Calculated properties

SrHfZn2Cd2Sb4 in P2/m | DFT (PBEsol) | electronic DOS in a window of about ±0.4 eV centered on the Fermi energy 0.379 states/eV per atom
Ru₃TiAl₂ in P3̄m1, no. 164 | DFT-LDA | electronic DOS in a window of about ±0.4 eV centered on the Fermi energy 0.600 states/eV per atom
Ti₂Cd in I4/mmm, no. 139 | AM05 | electronic DOS in a window of about ±0.4 eV centered on the Fermi energy 0.765 states/eV per atom
RuCuAl₂ in Amm2, no. 38 | DFT (PBEsol) | electronic DOS in a window of about ±0.4 eV centered on the Fermi energy 0.332 states/eV per atom